Simulation summary

With r2SCAN, we obtain for NiB [Pmma, no. 51] a magnetic moment of 0.00 μ_B/atom.

Calculations on K3CaY3Te7 [R3m, no. 160] with r²SCAN+rVV10 yield a magnetic moment of 0.00 μ_B/atom.

With r²SCAN+rVV10, we obtain for Zn2Al2PN5 [Pmmn, no. 59] a magnetic moment of 0.00 μ_B/atom.

Calculations on Ti4Cr2SiC5 [P6_3/mmc, no. 194] with r2SCAN yield a magnetic moment of 0.33 μ_B/atom.

Calculations on Ni2Ir2S5 [P-1, no. 2] with r²SCAN+rVV10 yield a magnetic moment of 0.00 μ_B/atom.

Calculations on BaCo2RuO5 [Cm, no. 8] with r²SCAN+U (remark: the magnetic order is undecided) yield a magnetic moment of 0.15 μ_B/atom.

Calculations on YMo2N3 [P-3, no. 147] with r2SCAN yield a magnetic moment of 0.00 μ_B/atom.

With r2SCAN, we obtain for Ag3O [R-3] a magnetic moment of 0.00 μ_B/atom.

With r²SCAN+rVV10, we obtain for Mn2PdBi2 [I4/mmm, no. 139] a magnetic moment of 0.00 μ_B/atom.

With r2SCAN, we obtain for LiReO4 [C2/m] a magnetic moment of 0.00 μ_B/atom.

Calculations on TlSbTe2 [R-3m, no. 166] with r²SCAN+rVV10 yield a magnetic moment of 0.00 μ_B/atom.

With r2SCAN, we obtain for V5FeNi2 [P-4m2, no. 115] a magnetic moment of 0.00 μ_B/atom.